DFT results

Formula & Symmetry & Case & Method & Remark & Result \\
\hline
fluorinated monoclinic HfO2(-111), with 18.3 F per nm² & - & O atom (bonded to 2 O) of intact adsorbed O3, coverage 0.76 per nm² & r2SCAN on r2SCAN+rVV10 geometries & the surface is metastable, as it has a lower form; less sure, as electrons probably drifted into a level that the hole pulls down & Q$_{Bader}$ of O (final state, incl. core-hole charge) 0.14 e; Bader electrons gained by the adsorbate upon core-hole creation (overestimates the charge transfer) 0.72 \\
hexagonal lanthanum oxide & P-3m1 & $\mathrm{Sr_{La}}$–$\mathrm{Si_{La}}$ complex, charge state 0 & r2SCAN meta-GGA & - & atoms-in-molecules (AIM) charge of one oxygen atom 1.2 Å from the defect's center -1.55 e; atoms-in-molecules (AIM) charge of one oxygen atom 1.7 Å from the defect's center -1.57 e; average net Bader charge of 2 oxygen atoms at a distance of 2.9 Å from the defect centre -1.56 e; average net Bader charge of 2 oxygen atoms at a distance of 3.0 Å from the defect centre -1.38 e; average net Bader charge of 2 lanthanum atoms at a distance of 3.3 Å from the defect centre 2.09 e; average net Bader charge of 2 oxygen atoms at a distance of 3.3 Å from the defect centre -1.44 e \\
beta-gallium oxide & C2/m & $\mathrm{Li_{i}}$–$\mathrm{Be_{Ga}}$ complex, q = 0, 4-fold coordinated Ga site, host Ga–O bond lengths 1.84–1.87 Å & r2SCAN meta-GGA & - & atoms-in-molecules (AIM) charge of one oxygen atom 1.3 Å from the defect's center -1.48 e; atoms-in-molecules (AIM) charge of one oxygen atom 2.1 Å from the defect's center -1.33 e; average net Bader charge of 2 oxygen atoms at a distance of 2.2 Å from the defect centre -1.43 e; average net Bader charge of 2 oxygen atoms at a distance of 2.8 Å from the defect centre -1.33 e; atoms-in-molecules (AIM) charge of one gallium atom 3.2 Å from the defect's center 1.96 e; atoms-in-molecules (AIM) charge of one oxygen atom 3.5 Å from the defect's center -1.30 e \\
monoclinic ZrO2 & P21/c & F on O's site next to Hf on Zr's site, charge +1, on the O site with 3 Zr at 2.05 to 2.16 Å & r2SCAN meta-GGA & - & atoms-in-molecules (AIM) charge of one oxygen atom 4.5 Å from the defect's center -1.35 e; atoms-in-molecules (AIM) charge of one oxygen atom 5.2 Å from the defect's center -1.35 e; atoms-in-molecules (AIM) charge of one zirconium atom 5.3 Å from the defect's center 2.67 e \\